Calculated properties

(111)-oriented cubic Cu2P surface (Fm-3m, #225), 15.6 Å film by LDA => electron work function 5.22 eV
hexagonal Ag2In (P-62m, #189), Cd(In) center (site 1 of 2), 1 in 9 by LDA (remark: doubtful: the k-mesh, or the interpolation on it, may be too coarse) => DOS within ~0.4 eV of EF 0.255 states/eV per atom